{"compound": "CrIr3", "space_group": "Pm-3m", "system": "Ge substituting for Cr, 1 in 8", "method": "r²SCAN+rVV10", "remark": "doubtful", "net spin magnetization integrated over the cell [μB]": 9.026}
{"compound": "Ta2AlC MAX phase", "system": "Au atom occupying an Al lattice site (Au_Al), 1 in 8", "method": "N12", "electronic density of states near the Fermi level (within about 0.4 eV) [states/eV per atom]": 0.356}
{"compound": "FeCo3Ge", "space_group": "No. 63", "method": "HSE06", "magnetic moment per atom [μ_B/atom]": 1.56}
{"compound": "Al2S3", "space_group": "No. 12", "system": "(1 0 0) surface, 7.4 Å film", "method": "TM", "CBM depth below vacuum [eV]": 4.42}
{"compound": "Cd2Hg2Zn4Se7S", "space_group": "No. 6", "method": "PBEsol", "E_f [eV/atom]": -0.51}
{"compound": "RhCo2Ni", "space_group": "No. 139", "method": "SevenNet-l3i5 (machine-learned potential)", "volume [Å³ per atom]": 11.6}
{"compound": "CsBi2F7", "space_group": "No. 65", "method": "HSE06", "calculated energy band gap [eV]": 4.88}
{"compound": "LaPtRhGe2", "space_group": "No. 129", "system": "(1 0 0) surface, 6.4 Å film", "method": "BEEF-vdW", "remark": "doubtful: it includes the strain energy of another functional's geometry", "surface energy [J m⁻²]": 1.22}
{"compound": "CaPb2Te3", "space_group": "No. 71", "system": "(0 1 0) surface, 6.4 Å film", "method": "r²SCAN", "calculated energy band gap [eV]": 1.76}
{"compound": "In4Al3P2As5", "space_group": "No. 1", "method": "r²SCAN", "a [Å]": 4.134, "lattice constant b [Å]": 7.169, "lattice parameter c [Å]": 12.44}
{"compound": "MgPbSnSe3", "space_group": "No. 156", "system": "(11-20) surface, 6.2 Å film", "method": "r²SCAN", "CBM depth below vacuum [eV]": 4.03}
{"compound": "KNa2YBr6", "space_group": "No. 146", "method": "HSE06", "calculated energy band gap [eV]": 5.79}
{"compound": "Rh3CoAl4", "space_group": "No. 123", "system": "neutral Rh-on-Al antisite (Rh_Al) (8-fold site), 32-atom cell, from the pure elements", "method": "PET-OMat-S (machine-learned potential)", "energy of formation [eV]": 3.02}
{"compound": "TiNi3Zn2", "space_group": "No. 164", "system": "(10-10) surface, 7.1 Å film", "method": "r²SCAN+rVV10", "calculated energy band gap [eV]": 0.00}
{"compound": "Ta4IrCo", "space_group": "No. 124", "system": "(1 0 1) surface, 9.8 Å film", "method": "PBEsol", "work function φ [eV]": 4.50}
{"compound": "Sc3Se", "space_group": "No. 82", "method": "PBEsol", "volume [Å³ per atom]": 20.4}